Q: What does PBEsol ΔSCF on r2SCAN+rVV10 geometries give for an O atom (bonded to H and C; donating an H bond to O) of intact adsorbed EtCOOH on Ru(0001)-(2×2) with 0.25 ML of O in hcp sites (θ = 0.99 nm⁻²) (remark: its lab check passed, but had no case like this)?
A: The O 1s XPS peak position on a Fermi-referenced binding-energy scale calibrated with one measured line is 533.20 eV.

Task: estimate the r2SCAN ΔSCF on r2SCAN+rVV10 geometries result for an O atom (in C2H3O2; bonded to C, and to In of the surface) of reacted acetic acid (split into C2H3O2 (on In and Zn) and H (on O)) on clean a-InGaZnO<sub>4</sub> slab (θ = 0.86 nm⁻²) (remark: its lab check passed, but had no case like this; one small patch, and a learned potential made the glass; other products may be lower).
Answer: binding energy E<sub>b</sub> of the oxygen 1s level with respect to the vacuum level of the surface without adsorbates (calibrated to one measured line) 537.99 eV, O 1s core-level shift with respect to the substrate line 1.95 eV, O 1s initial-state shift vs. the substrate line 0.78 eV and relaxation contribution to the O 1s chemical shift with respect to the substrate peak 1.17 eV

Q: What does HSE06 ΔSCF give for the mean line of the regular O atoms inside the amorphous SiO2 on the channel's lower face in a stack of HfO<sub>2</sub>/SiO<sub>2</sub> on Si<sub>0.75</sub>Ge<sub>0.25</sub>(001) pseudomorphically strained to Si (remark: one small model of the interface; the alloy is an ordered stand-in; includes this model's interface dipole)?
A: The O 1s core-level binding energy with respect to the valence band maximum of Si<sub>0.75</sub>Ge<sub>0.25</sub>, calibrated against one experimental line is 532.28 eV.

Task: estimate the r2SCAN ΔSCF on r2SCAN+rVV10 geometries result for an O atom (in C6H15O3Si; bonded to C and Si, and to Mo of the surface) of reacted Si(OEt)4 (split into C6H15O3Si (on Mo and O) and C2H5O (on Mo)) on Mo(110), with half a layer of O in threefold hollows (2×1) (coverage 0.89 per nm²) (remark: its lab check passed, but had no case like this; other products may be lower).
Answer: O 1s XPS peak position on a Fermi-referenced binding-energy scale calibrated with one measured line 532.74 eV